Formula	System	Method	Remark	Core-level Mo 3d5/2 binding energy (from the Fermi level, calibrated to one measured line) [eV]	Core-level Mo 3d5/2 binding-energy shift (relative to the substrate's own line) [eV]	Initial-state part of the Mo 3d5/2 shift (relative to the substrate's own line) [eV]	Final-state (screening) part of the Mo 3d5/2 shift (relative to the substrate's own line) [eV]
bare Mo(110) surface	surface Mo atom (bonded to 2 H and 10 Mo, and to 2 C of the adsorbate; level with the adsorbate-free surface's top heavy atom) beside reacted SiH3(NEt2) (split into C4H11NSi (on Mo) and 2 × H (on Mo)), θ = 0.89 nm⁻²	r2SCAN ΔSCF on r2SCAN+rVV10 geometries	its lab check passed, but had no case like this; other products may be lower	227.93	0.03	0.22	-0.19